Computed values

Cs3O4Pa in Pmmm, no. 47 was studied in r²SCAN, where its mass per unit volume equals 6.01 g/cm^3, its energy above the lowest-energy combination of other phases equals 40 meV/atom and its E_coh per atom equals 4.98 eV/atom.
Within HSE06, Ag2P3 in C2/m is found to have a theoretical Eg^dir of 1.56 eV.
Within r²SCAN, AuEuSi in Imm2, no. 44 is found to have a total magnetic moment per atom of 2.36 μB/atom.
ErPt2Au in P4/mmm was studied in r²SCAN, where its heat of formation equals -1.03 eV/atom.
Within r²SCAN, La2Ni2O5 in I4/mmm, no. 139 is found to have a theoretical energy gap of 0.00 eV.
O6Sn2Tc in P42/mnm, no. 136 was studied in r²SCAN, where its total magnetic moment per atom equals 0.00 μB/atom.
alpha-PbO2-type F2Mn was studied in r2SCAN+U, where its maximum atomic magnetic moment μ_max equals 4.23 μ_B and its FM stabilisation energy against the most favourable competing order equals -18.4 meV per magnetic atom. Experiment gives F2Mn (rutile, P42/mnm) an ordered moment of 5 μB (for Mn).
Within r²SCAN, K2PtP2 in Cmcm is found to have a heat of formation of -0.39 eV/atom.
SiCCl2F6 in P21 was studied in r2SCAN+rVV10, where its mass per unit volume equals 2.24 g/cm^3, its energy above the lowest-energy combination of other phases equals 38 meV/atom and its E_coh per atom equals 4.30 eV/atom.
CsScF4 in P4/mmm was studied in r²SCAN, where its mass per unit volume equals 3.78 g/cm^3 and its E_coh per atom equals 5.26 eV/atom.
CaFeO5P in P21/c, no. 14 was studied in r²SCAN, where its heat of formation equals -2.56 eV/atom.
Within HSE06, Mg2S5Se3Y4 in R3m, no. 160 is found to have a theoretical Eg^dir of 2.48 eV.